DFT results

Calculations on lithium mercury indium sulfide (Li₃Hg₂In₃S₈) in P4̄, tetragonal with PBEsol yield a direction-averaged hole mass mh (harmonic mean) of 0.498 m₀, an arithmetic mean of the Voigt and Reuss shear moduli of 15.71 GPa, a Hill-averaged Young's modulus of 42.06 GPa, an elastic constant C11 of 53.84 GPa, an elastic constant C12 of 35.98 GPa and an elastic constant C13 of 38.88 GPa.
With LDA, we obtain for Ru replacing Ge (Ru_{Ge}) in GeBi₄Te₇ in P3̄m1, trigonal (1 in 4) (remark: doubtful: it includes the strain energy of another functional's geometry) a substitution energy of 1.1 eV.
With r²SCAN, we obtain for a Pt₂GeBi(010) slab in Pbcm, orthorhombic (7.3 Å film) an average DOS within approximately ±0.2 eV of the Fermi level of 0.334 states/eV per atom.
Calculations on a neutral Ga vacancy defect (Vac_{Ga}) (next to 4 Au and 6 Cu) in Au₃Cu₇Ga₄ intermetallic in P1̄, triclinic (28-atom cell) with PBEsol yield an average DOS within approximately ±0.4 eV of the Fermi level of 0.313 states/eV per atom.
Calculations on Cl replacing I (Cl_{I}) in SrAcO₂I in I4mm, tetragonal (11.1% Cl) with HSE06 yield a lattice constant a of 4.290 Å, a lattice constant c of 14.02 Å, a doped-site bond distance d_avg, averaged over the 22 nearest neighbours of 4.102 Å and a lattice volume change on a per-atom basis of -0.814 %.
With PBEsol, we obtain for Sn replacing Al (Sn_{Al}) (next to 1 Al) in Ca₅Al₄ intermetallic in C2/m, monoclinic (1 in 16) an average DOS within approximately ±0.4 eV of the Fermi level of 0.734 states/eV per atom.
Calculations on a neutral Al vacancy defect (Vac_{Al}) (site 4 of 4) in CdAl₄P₄Se in R3m, rhombohedral (40-atom cell, from the pure elements) with WC (remark: doubtful: it includes the strain energy of another functional's geometry) yield a formation energy of 5.0 eV.
Calculations on La₂CuZn₄Ga₃ intermetallic in P4̄m2, tetragonal with r²SCAN+SOC yield an average DOS within approximately ±0.4 eV of the Fermi level of 0.435 states/eV per atom.
Calculations on Li replacing Ga (Li_{Ga}) (next to 8 Ga and 1 Ge) in gallium germanide (Ga₈Ge) in C2/m, monoclinic (1 in 24) with PBEsol yield a lattice constant a of 2.762 Å, a cell parameter along the b axis of 15.64 Å, a lattice constant c of 7.540 Å, a doped-site bond distance d_avg, averaged over the 9 nearest neighbours of 2.850 Å and a lattice volume change on a per-atom basis of -0.789 %.
Calculations on the (100) surface of Ba2RhPdGa in P4/nmm (8.9 Å film) with HSE12 yield an average DOS within approximately ±0.2 eV of the Fermi level of 0.341 states/eV per atom.
With SevenNet-l3i5 (machine-learned potential), we obtain for Sr₄Nb₃SbO₁₄ in Cm, monoclinic an atomic volume of 15 Å³/atom.
With TASK, we obtain for SrGaSiH in P3m1, trigonal a calculated largest energy gap near the Fermi level of 1.088 eV and a calculated electronic gap between occupied and empty levels of 1.088 eV.
With HSEsol, we obtain for a Cs₂SnCl₄Br₂(100) slab in I4/mmm, tetragonal (7.5 Å film) an electron affinity χ of 4.0 eV.
With MACE-MPA-0 (machine-learned potential), we obtain for a neutral Al antisite on the Ti site (Al_{Ti}) (next to 8 Al, 1 Ta and 3 Ti) in Ti₅TaAl₆ intermetallic in Cmmm, orthorhombic (36-atom cell, from the pure elements) a formation energy of 0.4 eV.
Calculations on a sheet of TiBr2 with PBEsol yield an ionization potential (IP) of 4.3 eV.
With HSE06, we obtain for Re replacing Mn (Re_{Mn}) in φ-Mn₃Al₁₀ (1 in 6) an average DOS within approximately ±0.4 eV of the Fermi level of 0.302 states/eV per atom, a spin polarization near EF of -21.27 %, a M_tot per cell of 12.78 Bohr magnetons and a largest local magnetic moment (spin contribution) of 3.198 Bohr magnetons.
With PBEsol, we obtain for In replacing Cd (In_{Cd}) (next to 3 S and 1 Se) in Cd₆S₄SeTe in R3, rhombohedral (1 in 12) (remark: doubtful: the moment doesn't fit the electron count, so bands are partly filled on this k-mesh) a calculated largest energy gap near the Fermi level of 0.339 eV and a calculated electronic gap between occupied and empty levels of 0.000 eV.
With r²SCAN, we obtain for LaAg₂CdIn intermetallic in P4/mmm, tetragonal a heat of formation of -0.3 eV atom⁻¹.
Calculations on a neutral Y self-interstitial (Yᵢ) in yttrium manganese silicide (YMn₄Si₂) in Cmmm, orthorhombic (28-atom cell) with r²SCAN yield a maximum host-atom displacement of 1.142 Å.
With PBEsol, we obtain for Lu replacing Nb (Lu_{Nb}) in L12 NbRu₃ in Pm3̄m, cubic (1 in 8) an average DOS within approximately ±0.4 eV of the Fermi level of 1.147 states/eV per atom.
With HSE06, we obtain for NiSiO3 in C2/c a total magnetic moment per atom of 0.4 μB/atom.
With r²SCAN, we obtain for CaTl2Br4 in C2/m an atomic volume of 35 Å³/atom.
Calculations on Nb substituting for Cu in Cu3AsS4 in P-43m (1 in 12) with LDA (remark: doubtful: the average over energy may be far from the value at the Fermi level itself, and can even change the other way) yield an average DOS within approximately ±0.4 eV of the Fermi level of 0.332 states/eV per atom.
Calculations on yttrium vanadium germanide (YVGe) in P4/nmm, tetragonal with HSEsol yield an average DOS within approximately ±0.2 eV of the Fermi level of 0.367 states/eV per atom, a spin polarization near EF of 53.78 % and a largest local magnetic moment (spin contribution) of 0.252 Bohr magnetons.